Simulation summary

Compound & Space group & Case & Functional & Remark & Result \\
\hline
corundum (Al2O3) & - & Mg substitutional on Al adjacent to interstitial H, spin magnetic moments of 1 and 0 μB in charge states -1 and -2, respectively, metastable in charge state -1 & HISS & one charge is never the lowest (negative U); the pair isn't bound at some charges; this method missed its lab check & charge-state transition level (2-/-) referenced to the VBM 5.92 eV; charge-state transition level (2-/-) under the CBM 3.53 eV \\
zinc blende BAs & - & As on the B site adjacent to a Be substitutional on B, lowest-energy structure taken separately for each charge & DD-r2SCAN & not checked against measurements & charge-state transition level (0/+) referenced to the VBM 1.16 eV; pressure coefficient of ε(+1/0) − EV 5 meV/GPa; rate of change with pressure of EC − ET for the (+1/0) level -12 meV/GPa \\
an extra Mo atom in amorphous Sc2O3 & - & mean over cells' lowest sites & PBEsol on r2SCAN geometries & not checked against measurements; a learned potential made the glass; charge or spin leaves the guest in some cells & charge-state transition level (+/3+) referenced to the VBM 3.13 eV; charge-state transition level (0/+) referenced to the VBM 3.29 eV \\
low quartz (SiO2) & - & Zr substitutional on Si adjacent to the O self-interstitial, lowest-energy structure taken separately for each charge & HSE & not checked against measurements & charge-state transition level (2-/-) referenced to the VBM 4.07 eV \\
ordered Mg0.25Zn0.75Se & #215 & interstitial B, chemically ordered alloy & HSE & a lower state may be missing; the host's gap may be too narrow; this method missed its lab check & charge-state transition level (+/3+) referenced to the VBM 1.02 eV; charge-state transition level (+/3+) under the CBM 1.62 eV \\
rutile SnO2 & P42/mnm & N on O's site next to Ta on Sn's site, in its lowest form at each charge & DD-r2SCAN & the pair may not be bound; its two charges lie on unlike sites or axes; not checked against measurements & charge-state transition level (0/+) referenced to the VBM 2.20 eV; pressure coefficient of ε(+1/0) − EV -6 meV/GPa; rate of change with pressure of EC − ET for the (+1/0) level 60 meV/GPa \\
O3 Pb1 Zr1 & #55 & Re substitutional on Pb, Wyckoff letter h, multiplicity 4, 8-fold coordinated by O, mean bond length 2.73 Å & r2SCAN with HSE06 band edges & spin-orbit coupling matters here, and is left out; less sure for a partly filled d or f shell; a charge may not be stable; the host's gap is unsure & charge-state transition level (-/0) referenced to the VBM 2.97 eV; charge-state transition level (-/0) under the CBM 0.89 eV; charge-state transition level (2-/-) referenced to the VBM 3.01 eV; charge-state transition level (2-/-) under the CBM 0.85 eV; charge-state transition level (3-/2-) referenced to the VBM 3.04 eV; charge-state transition level (3-/2-) under the CBM 0.82 eV \\
OH2 substituting for Se in freestanding monolayer 2H-WSe2 & - & - & r2SCAN+rVV10 with spin–orbit coupling & the same atoms are lower as another defect; such values missed their lab check & charge-state transition level (0/+) referenced to the VBM 0.04 eV; charge-state transition level (0/+) under the CBM 1.38 eV; CTL (+1/0) w.r.t. vacuum -5.05 eV \\
monoclinic HfO2 & P21/c & vacancy of O next to interstitial H, on the O site with 3 Hf neighbours at a mean 2.08 Å, net spin 1 μB at charge +2 and 0 μB at charge +1, in a metastable form at charge +2 & HISS & one charge is never the lowest (negative U); the pair isn't bound at some charges; the host itself traps this carrier about as well; this method missed its lab check & charge-state transition level (+/2+) referenced to the VBM 0.55 eV; charge-state transition level (+/2+) under the CBM 6.03 eV \\
excess Ni atom in BPSG with B:P:Si = 3:2:14 & - & averaged over the lowest-energy site in each cell & PBEsol on r2SCAN geometries & not checked against measurements; the glass is a bond-switching model & charge-state transition level (+/2+) referenced to the VBM 0.63 eV \\
CaF2 & Fm-3m & Re on Ca's site & HSE & spin-orbit coupling matters here, and is left out; less sure for a partly filled d or f shell; the carriers may be the host's own; a charge may not be stable; the host's gap may be too narrow & charge-state transition level (3+/4+) referenced to the VBM 0.92 eV; charge-state transition level (3+/4+) under the CBM 8.53 eV \\
one additional Ir atom in an sp²-bonded amorphous BN network & - & averaged over the lowest-energy site in each cell & r²SCAN & not checked against measurements; the glass is a bond-switching model; the guest binds to a flaw of the glass in some cells; an electronic state is unsure & charge-state transition level (+/2+) referenced to the VBM 0.11 eV \\